CdS (R3m), Cu$_{Cd}$ defect, biaxial ε$_∥$ = -0.75% on (111), doping level 1/16 / DFT (PBEsol) / substitution energy E$_{sub}$: 1.49 eV
perovskite KMgF$_3$ (Pm$\bar{3}$m), Na$_{K}$ defect, sublattice concentration 1/7 / PBE+D3(BJ) (remark: doubtful: it includes the strain energy of another functional's geometry) / substitution energy E$_{sub}$: 0.57 eV
MgCd$_2$S$_3$ (P6$_3$mc), In$_{Cd}$ defect (site 2 of 2), sublattice concentration 1/12 / PET-OMat-S+D3(BJ) (machine-learned potential) / substitution energy E$_{sub}$: 0.68 eV
Ca3PCl3 (Pm-3m), Ge substituting for P, 1 in 4 / MACE-MPA-0 (machine-learned potential) / substitution energy E$_{sub}$: 2.20 eV
Hf$_3$C$_2$N (I4/mmm), Nb$_{Hf}$ defect (next to 2 C and 4 N), sublattice concentration 1/15 / DFT (PBEsol) / substitution energy E$_{sub}$: 1.33 eV
Hf2TiCN2 (P3m1), Si substituting for C, 1 in 4 / PET-OMat-S (machine-learned potential) / substitution energy E$_{sub}$: 3.41 eV
willemite-II Si$_3$N$_4$, Ga$_{Si}$ defect, sublattice concentration 1/12 / DFT (PBEsol) / substitution energy E$_{sub}$: 3.08 eV
TiSiO$_4$ (F$\bar{4}$3m), Bi$_{Si}$ defect, sublattice concentration 1/4 / PET-OMat-S+D3(BJ) (machine-learned potential) / substitution energy E$_{sub}$: 6.57 eV
Ge5SiN8 (Pm), Se substituting for N (site 2 of 8), 1 in 16 / revPBE+D3(BJ) (remark: doubtful: it includes the strain energy of another functional's geometry) / substitution energy E$_{sub}$: 2.79 eV
chalcopyrite ZnGeAs$_2$, Al$_{Zn}$ defect, sublattice concentration 1/8 / r2SCAN meta-GGA / substitution energy E$_{sub}$: 0.39 eV
Al$_3$GaO$_6$ (Cm), Pb$_{Al}$ defect (site 1 of 3), sublattice concentration 1/9 / DFT (PBE) (remark: doubtful: it includes the strain energy of another functional's geometry) / substitution energy E$_{sub}$: 6.94 eV
β-NbNO, Cl$_{O}$ defect, sublattice concentration 1/8 / DFT (PBEsol) / substitution energy E$_{sub}$: 4.45 eV
GeC (Cm), Al$_{Ge}$ defect (site 5 of 5), sublattice concentration 1/15 / r2SCAN meta-GGA / substitution energy E$_{sub}$: 0.00 eV
B1 NaH, Mg$_{Na}$ defect, sublattice concentration 1/16 / PET-OMat-S (machine-learned potential) / substitution energy E$_{sub}$: 0.96 eV
Te$_6$O$_{11}$Br$_2$ (Cmcm), Al$_{Te}$ defect (3-fold site), sublattice concentration 1/12 / r²SCAN+D3(BJ) / substitution energy E$_{sub}$: -2.47 eV
α-PtO2 (P-3m1), Cl substituting for O, 1 in 18 / PBE+D3(BJ) / substitution energy E$_{sub}$: 1.81 eV
In$_5$GaAlN$_7$ (Cm), C$_{N}$ defect (site 2 of 7), sublattice concentration 1/21 / SevenNet-0 (machine-learned potential) / substitution energy E$_{sub}$: 2.49 eV
InBNSb (P3m1), Si substituting for B, 1 in 9 / DFT (PBEsol) (remark: doubtful) / substitution energy E$_{sub}$: 0.40 eV
Zn$_2$Al$_5$ (C2/m), Ga$_{Zn}$ defect, biaxial ε$_∥$ = +1.5% in (001) ({311} in cubic indices), 1/10 substitution / DFT (PBE) / substitution energy E$_{sub}$: -0.02 eV
Ti$_4$Pt$_4$Ge$_3$Si (Amm2), Sc$_{Ti}$ defect (site 2 of 3), sublattice concentration 1/8 / optB88-vdW (remark: doubtful: it includes the strain energy of another functional's geometry) / substitution energy E$_{sub}$: -0.16 eV
zinc-blende AlAs (F-43m), Si substituting for As, 1 in 16 / PET-OMat-S (machine-learned potential) / substitution energy E$_{sub}$: 1.78 eV
Cs$_2$SnI$_6$ (Fm$\bar{3}$m), In$_{Sn}$ defect, sublattice concentration 1/4 / PET-MAD-S 1.6 (machine-learned potential) / substitution energy E$_{sub}$: -0.14 eV
Cu2ZnSiSe4 (I-4), Al substituting for Zn, 1 in 4 / AM05 (remark: doubtful: it includes the strain energy of another functional's geometry) / substitution energy E$_{sub}$: 0.89 eV
MgCuAs (P4/nmm), Pt$_{Cu}$ defect, sublattice concentration 1/8 / DFT-LDA (remark: doubtful: it includes the strain energy of another functional's geometry) / substitution energy E$_{sub}$: -0.55 eV